{"compound": "InBAsN", "space_group": "R3m", "method": "PBE+D3(BJ)", "mass density [g/cm³]": 5.968, "nearest-neighbor distance averaged over all atoms [Å]": 1.837, "a-axis length [Å]": 3.462, "c-axis lattice parameter [Å]": 17.25, "average distance from the N site to the atoms in its nearest-neighbour shell [Å]": 1.516}
{"compound": "trigonal CPb2SeTe5", "space_group": "P3m1, no. 156", "method": "rVV10", "mass density [g/cm³]": 6.977, "nearest-neighbor distance averaged over all atoms [Å]": 2.936, "a-axis length [Å]": 4.230, "c-axis lattice parameter [Å]": 17.56}
{"compound": "L12 Au3Pd", "space_group": "Pm-3m, no. 221", "method": "DFT (PBEsol)", "mass density [g/cm³]": 17.75, "nearest-neighbor distance averaged over all atoms [Å]": 2.847, "a-axis length [Å]": 4.026, "average Au-site bond length (12 nearest neighbors) [Å]": 2.847}
{"compound": "monoclinic Cl2Fe", "space_group": "C2/m, no. 12", "method": "rev-vdW-DF2", "remark": "not the ground state", "mass density [g/cm³]": 3.398, "nearest-neighbor distance averaged over all atoms [Å]": 2.450, "a-axis length [Å]": 6.218, "length of lattice vector b [Å]": 3.447, "c-axis lattice parameter [Å]": 6.143, "conventional unit-cell parameter β [degrees]": 109.8, "measured": "Cl2Fe (lawrencite, R-3m): density = 3.16 g/cm³ (specific gravity)"}